TaNbO5 (space group P1), Ti substituting for Nb, 1 in 4; PBE (remark: doubtful); substitution energy 1.27 eV
tetragonal HgCdZn2Se4 (space group #111); PET-OMAD-S+D3(BJ) (machine-learned potential); mean atomic volume 24.4 A^3/atom